crystal & case & functional & remark & result \\
\hline
anatase TiO2 with 4 P for Ti and 1 Ti vacancy in 16 formula units & lowest arrangement found, stress-free, space group P1 & DD-PBE0 on r2SCAN+rVV10 geometries & not checked against measurements & calculated bandgap energy 4.47 eV \\
OH-terminated amorphous SiO₂ (4.1 OH nm⁻²) & band of the O-H stretch of hydrogen-bonded OH bonded to Si (the lower in wavenumber of 2 such; one mode per cell) at the reacting site before the step O-H* + O-MoCl4* → (O)2MoCl3* + HCl (earlier: MoCl5 binds at O-H and loses Cl as HCl), simulation cell of 1.5 nm² & r2SCAN+rVV10 & one small patch, and a learned potential made the glass & average length of the stretching bonds 0.972 Å; bond-projected interatomic force constant in Cartesian coordinates 44.0 eV/Å²; length of the H···Cl hydrogen bond 2.23 Å \\
Al impurity replacing Hf at the 180° DW on (010) in the polar o-phase (Pca2_1) of HfO₂ & tetragonal-preserving, in-register wall, -2% biaxial strain normal to the polar direction, q=-1, defect at (0, 0, 0) in non-polar parent coordinates, wall area per defect 52 Å², wall migration with each O confined to its cation tetrahedron & PBEsol on r2SCAN+rVV10 geometries & not checked against measurements; the wall slides freely from some places; a well on the path isn't counted; uncorrected for its images' field, which can attract the wall & overall barrier to wall passage through the defect, lower-barrier direction 0.369 eV; ΔE_barrier for the DW to pass the defect, overall, harder direction 0.370 eV \\
the reaction Si3H8* → SiH3SiH2* + SiH3* on Co/Si-terminated CoSi(100) precovered with 1.9 (Cp) per nm² & 1.56 nm² cell & r2SCAN+rVV10//rev-vdW-DF2 & the same calculation in rev-vdW-DF2 missed its lab check on clean surfaces' barriers; an adsorbate has partly split; an adsorbed state may be short-lived; it may split as it lands; the slab's lower magnetic state isn't used & activation energy from the adsorbed reactant 0.50 eV \\
amorphous indium gallium zinc oxide with an atomic ratio of In:Ga:Zn = 1:1:4 & Ga atom (bonded to 4 O; 3.44 Å from the defect) at interstitial H (charge -1; as H on metal; nearest metals In at 1.8 Å, In at 2.1 Å, Zn at 2.2 Å, Zn at 2.4 Å and Zn at 3.2 Å) & r2SCAN & such values missed their lab check; a learned potential made the glass; usually not the lowest form at this charge & gallium-71 quadrupolar coupling C_Q -13.8 MHz; EFG asymmetry parameter η 0.62 \\
SiH₂Cl₂/Si(111)-(2×2) adatom/rest-atom reconstruction (bare) & molecular adsorbate, areal density 0.65 nm⁻² & RPBE-D3//r2SCAN+rVV10 & the same calculation in r2SCAN+rVV10 missed its lab check; at best metastable, as a reacted form is lower in r2SCAN+rVV10 & E_ad (negative values indicate attraction to the surface) -0.36 eV \\
SiO₂ on polar GaN surfaces & Ga atom (bonded to 3 N at 1.92 to 1.94 Å and 1 O at 2.01 Å; bonded to the added O; 0.8 Å into the GaN from the interface at the Ga face (0001) of GaN) at a Ga dangling bond (backed by three N) with added OH (charge 0; 0.4 Å into the amorphous SiO2 from the interface at the Ga face (0001) of GaN) in a stack & PBEsol ΔSCF on HSE06 geometries & atoms' shifts narrowly missed their lab check; one small model of the interface & Ga 2p BE shift vs. the same atom without the defect 0.98 eV; initial-state part of the defect-induced Ga 2p BE shift (same atom, with vs. without the defect) 0.78 eV; Ga 2p ΔBE, final-state part (with defect minus without, same atom) 0.20 eV \\
gas-phase dissociative ionization e⁻ + CoCp(py) → CoCp⁺ + pyridine + 2 e⁻ & py: pyridine & ωB97M-V//ωB97X-D3(BJ) & not checked against measurements & thermodynamic energy threshold E_thr at 0 K 8.11 eV \\